DFT results

VMnAl₂ (P4/mmm) / HSE06 (remark: doubtful) / Voigt–Reuss–Hill shear modulus 74.81 GPa / Young's modulus E in the Hill approximation 183.3 GPa / stiffness matrix element C11 247.4 GPa / stiffness matrix element C12 40.30 GPa / stiffness matrix element C13 54.13 GPa / stiffness matrix element C33 208.3 GPa